Simulation summary

Calculations on the band of the Hf-Cl stretch of Cl bonded to Hf (mixed with the bend of OH bonded to C and Hf; one mode per cell) at the reacting site after the step O-HfCl3* + glycol → O-HfCl2(OCH2CH2OH)* + HCl (earlier: HfCl4 binds at O-H and loses Cl as HCl) on α-cristobalite SiO2(101) with 4.9 single silanols per nm² (1.6 nm² cell) with DFT-PBEsol (remark: not checked against measurements; another conformer than in r2SCAN+rVV10; the product may have lower forms; less sure, as it couples to atoms that were held) yield an IR band intensity per simulation cell (electric field along the surface normal) of 24 km/mol.